Compound; Case; Theory; Remark; Result
CH3N(CH2)CH3 adsorbed on Ir(111); -; r2SCAN+rVV10//rev-vdW-DF2; the same calculation in rev-vdW-DF2 missed its lab check; formation energy relative to CH₄(g), NH₃(g) and H₂(g) 1.49 eV
MoCp2Cl adsorbed on Mo(110); -; rev-vdW-DF2; "this method missed its lab check; some starts fell apart, so it may be short-lived"; energy of formation from Mo(s), CH₄(g), HCl(g) and H₂(g) 6.38 eV
interstitial molecular O₂ in low-density amorphous InGaZnO₄ (ρ = 5.24 g/cm³); relative to O₂ gas with E_F at the conduction band minimum, for a void-adjacent site whose q = 0 configuration is triplet O₂ with neither O metal-bound; DD-PBE0; "a learned potential made the glass; not checked against measurements, and a related check on crystals missed; without dispersion; one site in one model"; "defect formation energy, q = 0 0.02 eV; defect formation energy, q = -1 -0.26 eV; defect formation energy, q = -2 -1.48 eV"
CH₃O on the (111) surface of rhodium; -; r2SCAN+rVV10//rev-vdW-DF2; "the same calculation in rev-vdW-DF2 missed its lab check; the slab's lower magnetic state isn't used"; formation energy relative to CH₄(g), H₂O(g) and H₂(g) 0.79 eV
CH₃C(C)C(CH₂)CH₃ on the (0001) surface of ruthenium; -; rev-vdW-DF2; this method missed its lab check; E_form using CH₄ gas and H₂ gas as references 3.75 eV